When Rh on Ga's site in beta-Ga2O3 (C2/m) (charge +1, spin 1/2, on the Ga site with 6 O at a mean 2.00 Å, about Cs symmetry, nucleus: Rh with 6 O at 1.93 to 2.03 Å, part of the defect and with the most spin) is calculated with r²SCAN on HSE06 geometries (remark: transition-metal guests' couplings missed their lab check; the orbital term is left out, and may be large), the A_iso(¹⁰³Rh) is 39.1 MHz and the anisotropic ¹⁰³Rh hyperfine constant b (A∥ = a + 2b) is 18.8 MHz. We ran DFT-HSE06 on a rhodium dopant on a hafnium site (Rh_{Hf}) in HfO4Zr (Pc, #7) (polar orthorhombic phase, Hf and Zr in alternate (001) planes, charge -2, spin 1/2, about C1 symmetry, nucleus: Rh with 5 O at 2.08 to 2.26 Å, part of the defect and with the most spin) (remark: transition-metal guests' couplings missed their lab check; the orbital term is left out, and may be large) and found that its A_iso(¹⁰³Rh) is 6.02 MHz and its anisotropic ¹⁰³Rh hyperfine constant b (A∥ = a + 2b) is -23.5 MHz.